SOGGA predicts that LiRuSi2O6 (space group R3) has an energy of formation of -2.01 eV/atom.

DFT (PBEsol) gives Ta2SiC (space group P6_3/mmc) an energy of formation of -0.61 eV/atom.

r2SCAN+SOC gives Nb2MoAu2 (space group I4/mmm) an energy of formation of -0.21 eV/atom.

hybrid DFT (HSE06) gives Hf5TaAlC3 (space group P3m1) (remark: doubtful: it includes the strain energy of another functional's geometry) an energy of formation of -0.59 eV/atom.

DFT (r2SCAN) gives Nb2GaSi (space group P6_3/mmc) an energy of formation of -0.23 eV/atom.

DFT (PBEsol) predicts that Mg7ZnO8 (space group R-3m) has an energy of formation of -2.64 eV/atom.

DFT (PBEsol) predicts that Hg2SiSe4 (space group I-42m) has an energy of formation of -0.30 eV/atom.

RPA@r2SCAN predicts that Cu3Ga2Sb (space group P4/mmm) has an energy of formation of 0.13 eV/atom.

DFT (r2SCAN) predicts that InGa4As5 (space group Cm) has an energy of formation of -0.43 eV/atom.

DFT (PBEsol) predicts that Li6AsSb (space group P-6m2) has an energy of formation of -0.66 eV/atom.

PET-OMat-S (machine-learned potential) gives LiAcFeH6 (space group P3m1) an energy of formation of -0.42 eV/atom.

MACE-MPA-0 (machine-learned potential) gives CoCu6 (space group C2/m) an energy of formation of 0.07 eV/atom.

SevenNet-l3i5 (machine-learned potential) gives Ba3ZnN2O (space group P4/mmm) an energy of formation of -1.05 eV/atom.

r2SCAN+SOC gives HfCuGa2 (space group Cmcm) an energy of formation of -0.36 eV/atom.

hybrid DFT (HSE06) predicts that MgIrRuMnC (space group Pmmm) (remark: not the ground state) has an energy of formation of -0.17 eV/atom.

SCAN predicts that Ti4RuAlC2 (space group P-6m2) (remark: doubtful: it includes the strain energy of another functional's geometry) has an energy of formation of -0.74 eV/atom.